formula	system	theory	remark	result
gas-phase reaction CH3CH(CH3)NCHCH3 → CH3CHCH2 + CH3CHNH	-	PBE0-D3(BJ)	the same calculation in ωB97M-V missed its lab check on main-group barriers	enthalpy of activation at 298 K for a single step 263.9 kJ/mol; ΔS‡(298 K, 1 bar), single step 3 J/(mol K)
oxidative addition of SiH₂Cl₂ to Ir(acac)(CO)₂ to form Ir(SiH₂Cl)(acac)Cl(CO)₂ in the gas phase	acac: acetylacetonate	PW6B95-D3(BJ)//ωB97X-D3(BJ)	the same calculation in ωB97M-V missed its lab check on activation energies; part of the path wasn't followed, so the barrier may be higher	activation enthalpy at 298 K relative to the separated reactants on the singlet surface 76.4 kJ/mol
gas-phase abstraction reaction of MoBr₄ with CH₃ to give MoBr₃ and CH₃Br	-	ωB97M-V//ωB97X-D3(BJ)	this method missed its lab check on activation energies	activation enthalpy ΔH‡ at 298 K (quartet pathway, relative to isolated reactants) 24.8 kJ/mol
gas-phase reaction BMe2(NEtMe) → BHMe2 + MeN=CHMe	-	ωB97M-V//PBE0-D3(BJ) in PySCF	not checked against measurements	ΔH‡ (298 K), one step 228.7 kJ/mol
gas-phase reaction MoCl6 + NH3 → MoCl5(NH2) + HCl	-	CCSD(T)//PBE0-D3(BJ)	not checked against measurements; the barrier from the reactants' complex may be much higher	ΔH^‡ at 298 K for one step, referenced to isolated reactants 53.0 kJ/mol
gas-phase reaction CaCp2 + H2O → CaCp(OH) + CpH	-	CCSD(T)//PBE0-D3(BJ)	not checked against measurements; the saddle lies below the separated products; the barrier from the reactants' complex may be much higher	ΔH^‡ at 298 K for one step, referenced to isolated reactants 24.8 kJ/mol
gas-phase reaction Si(CH3)2(N(CH3)2)2 + Si(O)(OSiH3)3 → Si(CH2)(CH3)(N(CH3)2)2 + Si(OH)(OSiH3)3	second reactant: a molecular model of a non-bridging oxygen, which is an Si-O radical; surface modeled: silica	ωB97M-V//ωB97X-D3(BJ)	not checked against measurements	enthalpy of activation at 298 K (doublet pathway, from separated reactants) -25.4 kJ/mol
gas-phase abstraction Ru(PhEt)(chd) + CH3 → Ru(cyclo[CH2CHCHCHCHCH])(PhEt) + CH4	PhEt: ethylbenzene, chd: 1,3-cyclohexadiene	ωB97M-V//ωB97X-D3(BJ)	this method missed its lab check on activation energies	enthalpy of activation at 298 K (doublet pathway, from separated reactants) 31.9 kJ/mol
gas-phase reaction Si2H6 → SiH(SiH3) + H2	-	ωB97M-V//PBE0-D3(BJ)	this method missed its lab check; the saddle lies below the separated products	ΔH‡ (298 K), one step 208.9 kJ/mol; Gibbs free energy of activation at 298 K and 1 bar (one step) 203 kJ/mol; Gibbs free energy of activation at 500 K and 1 bar (one step) 199 kJ/mol; Gibbs free energy of activation at 700 K and 1 bar (one step) 195 kJ/mol
gas-phase reaction InH2(SMe) → InH + MeSH	-	PBE0-D3(BJ)	not checked against measurements	ΔH‡ (298 K), one step 173.3 kJ/mol; one-step activation entropy at 298 K and 1 bar -1 J/(mol K)
gas-phase abstraction reaction of SiH₃N(CH₃)₂ with NH₂ to give SiH₂N(CH₃)₂ and NH₃	-	PW6B95-D3(BJ)//ωB97X-D3(BJ)	the same calculation in ωB97M-V missed its lab check on activation energies	enthalpy of activation at 298 K (doublet pathway, from separated reactants) 1.8 kJ/mol
gas-phase reaction Si(CH3)3(OH) → Si(CH2)(CH3)2 + H2O	-	rev-vdW-DF2//PBE0-D3(BJ)	the same calculation in ωB97M-V missed its lab check on main-group barriers; the saddle lies below the separated products	enthalpy of activation at 298 K for a single step 278.2 kJ/mol
the gas-phase oxidative addition Rh(CH2CHCH2)(CO) + H2O → RhH(CH2CHCH2)(OH)(CO)	-	PBE0-D3(BJ)//ωB97X-D3(BJ)	the same calculation in ωB97M-V missed its lab check on activation energies	activation enthalpy at 298 K relative to the separated reactants on the singlet surface 45.8 kJ/mol
gas-phase reaction AlMe2(OiPr) + HF → AlMe2F + iPrOH	-	ωB97M-V//PBE0-D3(BJ) in PySCF	not checked against measurements; the reactants first form a complex; the barrier from the reactants' complex may be much higher	ΔH^‡ at 298 K for one step, referenced to isolated reactants -40.7 kJ/mol
gas-phase HI activation by RhCl(CO)₂ through oxidative addition to yield RhHClI(CO)₂	-	ωB97M-V//ωB97X-D3(BJ)	this method missed its lab check on activation energies	activation enthalpy at 298 K relative to the separated reactants on the singlet surface -51.7 kJ/mol
gas-phase reaction Pb(NEtMe)2 → Pb(NHMe)(NEtMe) + C2H4	-	ωB97M(2)//PBE0-D3(BJ)	not checked against measurements	ΔH‡ (298 K), one step 250.0 kJ/mol